Computed values

Q: What does PBEsol give for monoclinic Tl2Pb2S3 in C2/m?
A: The average volume per atom is 27.2 Å³/atom.

Q: What does HSE06 give for hexagonal BaGaSi in P-6m2 (on the lattice of BaCuSi)?
A: The DOS within ~0.2 eV of EF is 0.350 states/eV per atom and the mean magnitude of the group velocity on the Fermi surface is 6.019 10⁵ m/s.

Task: estimate the HSE06+D3(BJ) result for monoclinic PtSnSe4 in C2/m.
Answer: average volume per atom 22.4 Å³/atom

Q: What does PBEsol give for AgCo4Sn in F-43m?
A: The mass per unit volume is 9.771 g/cm³, the avg. NN distance rNN is 2.541 Å, the lattice parameter a is 6.799 Å and the average distance from the Co site to its 6 nearest neighbors is 2.404 Å.

Task: estimate the PBEsol result for monoclinic CoPdNi4 in P2/m.
Answer: average volume per atom 11.2 Å³/atom

Q: What does PBEsol give for Sr4ZnCd in Cmmm?
A: The average volume per atom is 36.9 Å³/atom.

Q: What does PET-OMat-S (machine-learned potential) give for monoclinic Lu4N2S2Se in C2/m?
A: The average volume per atom is 20.5 Å³/atom.

Q: What does r²SCAN+D3(BJ)+SOC give for Ba2Ag5LaSe5S in Cm?
A: The computed lowest direct band-gap energy E_dir is 1.630 eV.

Q: What does BLYP give for tetragonal InB3N4 in P-4m2 (remark: doubtful)?
A: The electron effective mass is 0.66 m_0.

Task: estimate the r²SCAN+rVV10 result for Ta2FeCoNi4 in Cmmm (remark: doubtful: the reference from which the result counts may be unsound).
Answer: mixing enthalpy with respect to I4/mmm TaCoNi2 and I4/mmm TaFeNi2 -5.065 meV atom⁻¹

Q: What does DD-r²SCANH give for trigonal BaCd2O3 in P-3m1 (on the lattice of SrCd2O3)?
A: The computed lowest direct band-gap energy E_dir is 3.126 eV.

Task: estimate the LDA result for A15 Mo3Ge.
Answer: DOS within ~0.4 eV of EF 0.459 states/eV per atom

Task: estimate the PET-MAD-S 1.6 (machine-learned potential) result for tetragonal MgIrZn2 in I4/mmm (remark: without LO-TO splitting).
Answer: highest phonon wavenumber at q = 0 (without LO–TO splitting) 304 cm-1

Experimentally, unstrained ZnSiP2 (chalcopyrite, I-42d) has a smallest direct gap of 2.96 eV (298 K, at Gamma).
Task: estimate the HSE06 result for chalcopyrite zinc silicon phosphide (-2% uniaxial strain along [110]).
Answer: computed lowest direct band-gap energy E_dir 2.068 eV, energy relative to the unstrained structure 3.677 meV atom⁻¹ and σ (uniaxial, tension positive) -3.057 GPa

Task: estimate the r²SCAN+D3(BJ)-ATM result for triclinic Cu2InAlSe3S in P1.
Answer: electron effective mass 0.13 m_0

Q: What does PBEsol give for tetragonal RhPdZnAl in P4mm?
A: The lowest optical phonon frequency at Γ (imaginary shown as negative) is 126.1 cm-1, the ρph(300 K) in the ab plane is 6.677 μΩ-cm, the ρc (phonon-limited, 300 K) is 9.127 μΩ-cm, the electron-phonon coupling strength λ is 0.187 and the mean free path of electrons at 300 K is 24.06 nm.